r²SCAN with a full core hole gives an O atom (neighbours Zn at 1.97 Å (which has 4 O), Ga at 1.99 Å (5 O), In at 2.13 Å (5 O), Zn at 2.16 Å (5 O)) in amorphous-phase InGaZnO4 (defect-free, quenched sample 2, 1 eV broadening, energy scale calibrated to ZnO's measured peak) (remark: such values missed their lab check; a learned potential made the glass) an oxygen K-edge XAS onset (0.25 Mb cross-section threshold) of 531.78 eV, a spectral centroid E_c of the oxygen K-edge absorption in the range 528 to 548 eV of 538.48 eV, a location of the 1st of 4 maxima in the O K-edge absorption cross-section of 533.3 eV, an absorption peak position E_peak at the O K edge (peak 2 of 4) of 535.7 eV, a hν at O K-edge XAS peak 3 of 4 of 537.7 eV and an energy position of peak 4 of 4 in the O K-edge X-ray absorption near-edge structure of 540.4 eV.